Simulation summary

We ran DFT (LDA) on Ag₂Al₅ [C2/m] and found that its density of states within about 0.2 eV of the Fermi level is 0.324 states/eV per atom.

When Ag₂Si [R3̄m] (at the lattice parameters of Li₂Si) is calculated with HISS, the density of states within about 0.2 eV of the Fermi level is 0.174 states/eV per atom.